Calculated properties

1. gaseous Ru(CO)2, name: dicarbonylruthenium: binary-encounter-Bethe (BEB) theory on Hartree-Fock orbitals with an ωB97M-V threshold (remark: not checked against measurements; Hartree-Fock's electronic state may differ from DFT's) total electron-impact ionization cross section at 50 eV 10.7 Å², total electron-impact ionization cross section at 70 eV 11.5 Å², total electron-impact ionization cross section at 100 eV 11.5 Å², total electron-impact ionization cross section at 200 eV 9.62 Å², total electron-impact ionization cross section at 500 eV 5.92 Å², total electron-impact ionization cross section at 1000 eV 3.66 Å²